Computed values

[PBEsol] B20 CoSi in P213, (110) in-plane biaxial strain of +3%, no out-of-plane cell relaxation: ΔE vs. the undeformed cell = 30.39 meV per atom, mean in-plane stress σ∥ (positive = tensile) = 14.37 GPa
[GFN1-xTB (tight binding)] Ru9Ni in P-6m2, -1.2% biaxial strain in the (0001) plane: ΔE vs. the undeformed cell = 5.481 meV per atom, mean in-plane stress σ∥ (positive = tensile) = -5.538 GPa
[PET-MAD-S 1.6 (machine-learned potential)] Cu4Ag2PdIn3Sn2 in Pm, +1% strain applied along the [001] axis: ΔE vs. the undeformed cell = 0.340 meV per atom, uniaxial stress (tension positive) = 0.606 GPa
[rVV10] C6H14P4O4Te2 in P-1, +2.4% biaxial strain in the (001) plane, other dimensions held: ΔE vs. the undeformed cell = 1.229 meV per atom, mean in-plane stress σ∥ (positive = tensile) = 0.489 GPa
[GFN1-xTB (tight binding)] In6P4AsSb in P3m1, -2% (0001) biaxial strain: ΔE vs. the undeformed cell = 7.003 meV per atom, mean in-plane stress σ∥ (positive = tensile) = -2.038 GPa
[r2SCAN] Ni2Au3CuSn6 in P-31m, -0.5% (0001) biaxial strain: ΔE vs. the undeformed cell = 0.588 meV per atom, mean in-plane stress σ∥ (positive = tensile) = -0.799 GPa
[vdW-DF3-opt2] B2 FeSi, +1% (111) biaxial strain: ΔE vs. the undeformed cell = 2.351 meV per atom, mean in-plane stress σ∥ (positive = tensile) = 3.668 GPa
[r2SCAN] ZnSnSb2 in I-42d, (110) in-plane biaxial strain of -3%, no out-of-plane cell relaxation: ΔE vs. the undeformed cell = 22.13 meV per atom, mean in-plane stress σ∥ (positive = tensile) = -4.000 GPa
[PBEsol] Pb3Mg2Se5 in R-3m, +1% (11-20) biaxial strain: ΔE vs. the undeformed cell = 1.476 meV per atom, mean in-plane stress σ∥ (positive = tensile) = 0.966 GPa
[PET-MAD-S 1.6 (machine-learned potential)] ordered AlAs0.8Sb0.2 in Imm2, +3.6% (001) biaxial strain: ΔE vs. the undeformed cell = 18.14 meV per atom, mean in-plane stress σ∥ (positive = tensile) = 3.264 GPa
[SevenNet-0 (machine-learned potential)] Mg3P2 in C2/m, -1.6% (001) biaxial strain: ΔE vs. the undeformed cell = 3.775 meV per atom, mean in-plane stress σ∥ (positive = tensile) = -1.906 GPa
[PET-MAD-S 1.6+D3(BJ) (machine-learned potential)] La4SiGeBr4 in P2/m, shear strain of +3.6% between the [100] and [010] directions: ΔE vs. the undeformed cell = 3.104 meV per atom, σ_shear = 0.843 GPa
[MACE-MPA-0 (machine-learned potential)] Y2Ni3MnGe4 in P-4m2, -0.8% (001) biaxial strain: ΔE vs. the undeformed cell = 0.797 meV per atom, mean in-plane stress σ∥ (positive = tensile) = -0.975 GPa
[PET-OMat-S (machine-learned potential)] Sn2BiScSe2S3 in Cm, (001) in-plane biaxial strain of +3.6%, no out-of-plane cell relaxation: ΔE vs. the undeformed cell = 19.04 meV per atom, mean in-plane stress σ∥ (positive = tensile) = 2.771 GPa
[SevenNet-0 (machine-learned potential)] Hf2TiSiO8 in Cmm2, -1% (001) biaxial strain: ΔE vs. the undeformed cell = 2.373 meV per atom, mean in-plane stress σ∥ (positive = tensile) = -3.497 GPa
[MACE-MPA-0 (machine-learned potential)] Mo3RuCN in Imm2, -1% uniaxial strain along [100]: ΔE vs. the undeformed cell = 1.120 meV per atom, uniaxial stress (tension positive) = -2.921 GPa
[PET-OMat-S (machine-learned potential)] HfZrNi2Au in Cmmm, (001) in-plane biaxial strain of +2%, no out-of-plane cell relaxation: ΔE vs. the undeformed cell = 12.75 meV per atom, mean in-plane stress σ∥ (positive = tensile) = 5.835 GPa
[MACE-MPA-0+D3(BJ) (machine-learned potential)] stannite-type Cu2ZnSnS4, +0.75% strain applied along the [110] axis: ΔE vs. the undeformed cell = 0.262 meV per atom, uniaxial stress (tension positive) = 0.571 GPa
[Stillinger-Weber (force field)] Cd4Zn2S3Te3 in Cm, -1% biaxial strain in the (001) plane: ΔE vs. the undeformed cell = 1.920 meV per atom, mean in-plane stress σ∥ (positive = tensile) = -1.156 GPa
[PET-OMat-S+D3(BJ) (machine-learned potential)] LiAg2TaSe4 in I-4, -1.5% uniaxial strain along [100]: ΔE vs. the undeformed cell = 0.322 meV per atom, uniaxial stress (tension positive) = -0.290 GPa
[PET-MAD-S 1.6 (machine-learned potential)] zinc blende MgTe, -0.5% (110) biaxial strain: ΔE vs. the undeformed cell = 0.270 meV per atom, mean in-plane stress σ∥ (positive = tensile) = -0.274 GPa
[Stillinger-Weber (force field)] Cd5Zn2Se3Te4 in R3m, shear strain of +1.12% between the [1-100] and [11-20] directions: ΔE vs. the undeformed cell = 0.290 meV per atom, σ_shear = 0.280 GPa
[SevenNet-l3i5 (machine-learned potential)] V2AlC MAX phase in P63/mmc, +0.75% (10-10) biaxial strain: ΔE vs. the undeformed cell = 1.056 meV per atom, mean in-plane stress σ∥ (positive = tensile) = 1.841 GPa
[PET-MAD-S 1.6 (machine-learned potential)] NbIr in P4/mmm, -2.4% (100) biaxial strain: ΔE vs. the undeformed cell = 20.55 meV per atom, mean in-plane stress σ∥ (positive = tensile) = -8.761 GPa
[PBEsol] Ag6GeSO8 in I41/amd, shear strain of +3% between the [100] and [001] directions: ΔE vs. the undeformed cell = 1.109 meV per atom, σ_shear = 0.870 GPa
[PBEsol] CrCo3S4 in P-43m, +2% (001) biaxial strain: ΔE vs. the undeformed cell = 6.013 meV per atom, mean in-plane stress σ∥ (positive = tensile) = 3.049 GPa
[r2SCAN] Ga2InPAs2 in P3m1, -1.5% (0001) biaxial strain: ΔE vs. the undeformed cell = 5.542 meV per atom, mean in-plane stress σ∥ (positive = tensile) = -2.481 GPa
[PBEsol] Ga7P5Sb2 in R3m, -0.75% (10-10) biaxial strain: ΔE vs. the undeformed cell = 1.057 meV per atom, mean in-plane stress σ∥ (positive = tensile) = -0.975 GPa
[r2SCAN] MgY2Ni9 in R3m, -1.5% (10-10) biaxial strain (remark: doubtful): ΔE vs. the undeformed cell = 4.887 meV per atom, mean in-plane stress σ∥ (positive = tensile) = -3.914 GPa
[PBEsol] La2NiO4 in I4/mmm, -1% (001) biaxial strain (remark: doubtful): ΔE vs. the undeformed cell = 1.939 meV per atom, mean in-plane stress σ∥ (positive = tensile) = -1.781 GPa
[SevenNet-0 (machine-learned potential)] Ca2BiNbO6 in C2/m, -3% strain applied along the [010] axis: ΔE vs. the undeformed cell = 5.704 meV per atom, uniaxial stress (tension positive) = -4.221 GPa
[PET-OMat-S (machine-learned potential)] beta-Sn in I41/amd, +2.4% strain applied along the [001] axis: ΔE vs. the undeformed cell = 3.955 meV per atom, uniaxial stress (tension positive) = 1.746 GPa